First-principles data

According to DFT (PBEsol), the (100) surface of ZrTa2WC4 (I-4m2) (8.9 Å film) has a surface energy of 1.65 J/m^2.
According to DFT-LDA, a (1 0 0)-oriented surface of Ga2ZnCuLa (I-4m2) (thickness t = 6.4 Å) (remark: doubtful: it includes the strain energy of another functional's geometry) has a surface energy of 1.47 J/m^2.
At the DFT (PBEsol) level, a (11-20)-oriented surface of Zr4CSb2As (P-3m1) (thickness t = 7.2 Å) shows a surface energy of 1.56 J/m^2.
According to DFT (PBEsol), the (10-10) surface of BaAg2Al (P63/mmc) (4.0 Å film) has a surface energy of 0.96 J/m^2.
At the DFT (PBEsol) level, a (10-10)-oriented surface of Zn2RuSi (P6_3/mmc) (thickness t = 6.9 Å) shows a surface energy of 2.03 J/m^2.
At the PET-OMat-S (machine-learned potential) level, a (0 0 1)-oriented surface of MoTi2Ge2Si4 (C222) (thickness t = 13.1 Å) shows a surface energy of 1.74 J/m^2.
According to r2SCAN meta-GGA, a (0 0 1)-oriented surface of AlGa2InS6 (C2/c) (thickness t = 6.2 Å) has a surface energy of 0.38 J/m^2.
At the HSE06 hybrid DFT level, a (1 1 0)-oriented surface of VGaO4 (Cmcm) (thickness t = 13.8 Å) shows a surface energy of 2.12 J/m^2.